According to r2SCAN ΔSCF on r2SCAN+rVV10 geometries, a surface Hf atom (bonded to 6 O; 1.7 Å below the adsorbate-free surface's top heavy atom) beside reacted Hf(NMe2)4 (turned into C8H25HfN4 (with H from the slab, on N and O)) on aminated monoclinic HfO2(001) (bridging NH2: 3.8 nm⁻², bridging OH: 3.8 nm⁻²) (areal coverage of 0.95 per square nanometer) (remark: its lab check passed, but had no case like this; the surface is metastable, as it has a lower form; its calibration, in a metal, may not carry over; other products may be lower; less sure for a transition metal in a compound) has a core-level Hf 4f7/2 binding energy (from the vacuum level of the adsorbate-free surface, calibrated to one measured line) of 20.36 eV.